Computed values

Sn2Zn3Te5 in I-4m2
functional: BLYP
remark: doubtful: the gap is so narrow that the bands may be inverted
electron effective mass: 0.37 m_e

ZrIrBi in F-43m
functional: r²SCAN+D3(BJ)+SOC
electron effective mass: 0.10 m_e

Mg4ZnCdO6 in C2/m
functional: PBEsol+U
electron effective mass: 0.28 m_e

BeSiBiSb in Cc
functional: r2SCAN
remark: doubtful
electron effective mass: 0.30 m_e

TiZr2S3Se3 in P3m1
functional: r²SCAN+D3(BJ)
remark: doubtful
electron effective mass: 0.91 m_e

LuTaN2O in Pmc21
functional: r2SCAN
electron effective mass: 0.66 m_e

strontium orthoplumbate in I4/mmm
functional: PBEsol
electron effective mass: 0.40 m_e

ordered Si0.25Ge0.75Cl2 in Pm
functional: r²SCAN+D3(BJ)
electron effective mass: 0.31 m_e

CsRbKSb in F-43m
functional: HLE17
electron effective mass: 0.20 m_e

Sr5MgSeS5 in Cm
functional: PBEsol
remark: doubtful
electron effective mass: 0.42 m_e

Rb2MnGeS4 in I-42m
functional: PBEsol
electron effective mass: 0.75 m_e

RbSiH2 in C2
functional: BEEF-vdW
electron effective mass: 0.49 m_e

ZnCdHgAsI3 in Pm
functional: r²SCAN+D3(BJ)
electron effective mass: 0.17 m_e

Na3LiH4Se4 in P1
functional: PBEsol+D3
electron effective mass: 0.33 m_e

Rb4KH5 in R-3m
functional: r2SCAN
remark: doubtful
electron effective mass: 0.50 m_e

NaSnGaF6 in P3
functional: TASK
remark: doubtful
electron effective mass: 1.47 m_e

aluminum arsenate in P21
functional: PBEsol+D3(BJ)
electron effective mass: 0.56 m_e

Sr2HfO3F2 in P4/nmm
functional: PBEsol
electron effective mass: 0.50 m_e

RbLiTeBr6 in P312
functional: r2SCAN
electron effective mass: 1.76 m_e

SnSc4Se7 in P-3m1
functional: r²SCAN+rVV10
electron effective mass: 1.24 m_e

NaMgCuSe2 in P2/c
functional: PBEsol
electron effective mass: 0.30 m_e

LiLa2AuO2Te2 in P-4m2
functional: HISS
electron effective mass: 2.51 m_e

MgCd3STe3 in R3m
functional: PBEsol+U
electron effective mass: 0.09 m_e

RbLiCu2Br4 in I222
functional: MS-PBEl
electron effective mass: 0.66 m_e